DFT results

When the gas-phase dissociation SnCl4(PMe3)⁻ → SnCl3(PMe3) + Cl⁻ is calculated with ωB97M-V//ωB97X-D3(BJ) (remark: not checked against measurements), the E_diss at 0 K is 1.75 eV.
When the reaction H2O* + O* → 2 OH* on Mo/Si-terminated tetragonal MoSi2(110) is calculated with rev-vdW-DF2 (remark: this method missed its lab check; a lower minimum lies just before the saddle), the activation barrier with respect to the separately adsorbed reactants is 0.27 eV.